Within DFT (r2SCAN), La5Al8 (space group R3m) is found to have a theoretical density of 4.75 g/cc, a formation energy with respect to competing phases of 121 meV atom⁻¹, a cohesive energy of 4.12 eV/atom and a DOS at the Fermi level of 0.61 per eV per atom.
Li2ReI6 (space group R32) was studied in r²SCAN+rVV10, where its theoretical density equals 5.35 g/cc, its formation energy with respect to competing phases equals 62 meV atom⁻¹ and its cohesive energy equals 2.79 eV/atom.
KMnO4 (space group C2/c) (no spin) was studied in DFT (r2SCAN), where its theoretical density equals 2.83 g/cc and its cohesive energy equals 4.13 eV/atom. Experiment gives KMnO4 (Pnma) a density of 2.703 g/cm³ (293 K) and a cohesive energy of 3.8068 eV per atom (298 K).
Within DFT (r2SCAN), GaMnSc (space group Imma) is found to have a theoretical density of 5.48 g/cc, a cohesive energy of 3.82 eV/atom and a DOS at the Fermi level of 0.66 per eV per atom.
Within DFT (r2SCAN), AlTa2Zn3 (space group R-3m) is found to have a theoretical density of 10.98 g/cc, a cohesive energy of 4.24 eV/atom and a DOS at the Fermi level of 0.383 per eV per atom.
Within r²SCAN+U+rVV10, Cl6MoNb (space group C2) is found to have a theoretical density of 3.46 g/cc and a formation energy with respect to competing phases of 71 meV atom⁻¹.
AsMgRb (space group P63/mmc) was studied in r²SCAN+rVV10, where its theoretical density equals 3.26 g/cc and its cohesive energy equals 2.59 eV/atom.
Within r²SCAN+rVV10, CuMnTe2Tl (space group I-4m2) is found to have a theoretical density of 7.33 g/cc, a formation energy with respect to competing phases of -19 meV atom⁻¹ and a cohesive energy of 3.36 eV/atom.
CuLi2MnP2 (space group I-42d) was studied in DFT (r2SCAN), where its theoretical density equals 3.61 g/cc, its cohesive energy equals 3.39 eV/atom and its DOS at the Fermi level equals 0.243 per eV per atom.
Within r²SCAN+rVV10, Ba2O6ScV (space group R-3m) is found to have a theoretical density of 5.68 g/cc, a formation energy with respect to competing phases of 121 meV atom⁻¹ and a cohesive energy of 6.31 eV/atom.
AgBiCl2Se (space group Cmcm) was studied in DFT (r2SCAN), where its theoretical density equals 6.01 g/cc, its formation energy with respect to competing phases equals -4 meV atom⁻¹ and its cohesive energy equals 2.79 eV/atom.
Within r²SCAN+rVV10, K2Mn3S4 (space group Ibam) is found to have a theoretical density of 3.01 g/cc, a formation energy with respect to competing phases of -51 meV atom⁻¹ and a cohesive energy of 4.02 eV/atom. In the lab, K2Mn3S4 (orthorhombic) shows a density of 2.83 g/cm³ (single crystal, X-ray).
SrLuInBr6 (space group P-31c) was studied in DFT-PBE, where its theoretical density equals 4.01 g/cc, its formation energy with respect to competing phases equals 2 meV atom⁻¹ and its cohesive energy equals 3.51 eV/atom.
LiOsB (space group Fdd2) (no spin) was studied in DFT (r2SCAN), where its theoretical density equals 9.56 g/cc, its cohesive energy equals 5.49 eV/atom and its DOS at the Fermi level equals 0.19 per eV per atom.
Al4C4Ti (space group P-3m1) was studied in DFT-PBE, where its theoretical density equals 3.33 g/cc, its formation energy with respect to competing phases equals 63 meV atom⁻¹, its cohesive energy equals 5.80 eV/atom and its DOS at the Fermi level equals 0.22 per eV per atom.
Within DFT (r2SCAN), As5Ba3Ta (space group P63/m) is found to have a theoretical density of 6.34 g/cc, a formation energy with respect to competing phases of 69 meV atom⁻¹, a cohesive energy of 4.17 eV/atom and a DOS at the Fermi level of 0.92 per eV per atom.
Within DFT (r2SCAN), BiPbPt3S2 (space group R-3m) is found to have a theoretical density of 11.33 g/cc, a formation energy with respect to competing phases of 80 meV atom⁻¹ and a DOS at the Fermi level of 0.33 per eV per atom.
Within r²SCAN+U, ZnMn6O7 (space group R-3m) is found to have a theoretical density of 5.58 g/cc.
As3Mg4Tl (space group P4/mmm) was studied in DFT (r2SCAN), where its theoretical density equals 4.39 g/cc, its formation energy with respect to competing phases equals 86 meV atom⁻¹ and its cohesive energy equals 2.77 eV/atom.
Within DFT (r2SCAN), RbFeAs (space group P4/nmm) is found to have a theoretical density of 3.63 g/cc, a cohesive energy of 3.10 eV/atom and a DOS at the Fermi level of 0.679 per eV per atom.
Within r²SCAN+U, tetragonal BiCoO3 (space group P4mm) is found to have a theoretical density of 7.95 g/cc and a formation energy with respect to competing phases of 42 meV atom⁻¹.
Within DFT (r2SCAN), MgZr2N (space group R-3m) is found to have a theoretical density of 5.08 g/cc, a formation energy with respect to competing phases of 62 meV atom⁻¹, a cohesive energy of 5.44 eV/atom and a DOS at the Fermi level of 0.66 per eV per atom.
Within DFT-PBE, Lu4O3(PO4)2 (space group P1) is found to have a theoretical density of 7.71 g/cc, a formation energy with respect to competing phases of 156 meV atom⁻¹ and a cohesive energy of 6.38 eV/atom.
Within DFT-PBE, Ca2O12Zr5 (space group P1) is found to have a theoretical density of 4.95 g/cc, a formation energy with respect to competing phases of 8 meV atom⁻¹ and a cohesive energy of 7.15 eV/atom.
O6SiSn2 (space group P42/mnm) was studied in DFT-PBE, where its theoretical density equals 6.11 g/cc, its formation energy with respect to competing phases equals 137 meV atom⁻¹ and its cohesive energy equals 5.16 eV/atom.
Within DFT-PBE, LaIr3 (space group R-3m) is found to have a theoretical density of 15.79 g/cc, a formation energy with respect to competing phases of 10 meV atom⁻¹, a cohesive energy of 7.08 eV/atom and a DOS at the Fermi level of 0.93 per eV per atom.
Within DFT-PBE, MoNbTi2 (space group Fm-3m) is found to have a theoretical density of 7.11 g/cc, a formation energy with respect to competing phases of 86 meV atom⁻¹, a cohesive energy of 5.93 eV/atom and a DOS at the Fermi level of 2.03 per eV per atom.
Within DFT-PBE, AlH6LiNa2 (space group Fm-3m) is found to have a theoretical density of 1.44 g/cc and a cohesive energy of 2.30 eV/atom. In the lab, it shows a density of 1.405 g/cm³.
Within r²SCAN+rVV10, RbTlSe2 (space group I4/mcm) is found to have a theoretical density of 6.10 g/cc and a cohesive energy of 2.96 eV/atom.
Within DFT (r2SCAN), Li2SSe3Ta2 (space group P3m1) is found to have a theoretical density of 7.69 g/cc, a formation energy with respect to competing phases of 8 meV atom⁻¹ and a cohesive energy of 4.92 eV/atom.
NbO6ScSn2 (space group P-31c) was studied in r²SCAN+rVV10, where its theoretical density equals 4.76 g/cc, its formation energy with respect to competing phases equals 98 meV atom⁻¹ and its cohesive energy equals 6.04 eV/atom.
Within DFT-PBE, Cl6RbV (space group F-43m) is found to have a theoretical density of 2.20 g/cc, a formation energy with respect to competing phases of 0 meV atom⁻¹ and a cohesive energy of 3.14 eV/atom.